DFT results

According to r²SCAN+rVV10, a surface As atom (bonded to H and 3 In; 0.3 Å below the adsorbate-free surface's top heavy atom) beside the adsorbed product of the step N2H4 → NHNH2* + H* (N2H4 dissociates at a bond to H) on bare InAs(110) (coverage 0.64 per nm²) (remark: the product may have lower forms) has an internuclear distance of the arsenic-hydrogen bond of 1.52 Å, a shortest As-In bond distance of 2.66 Å and a maximum As–In bond length of 2.83 Å.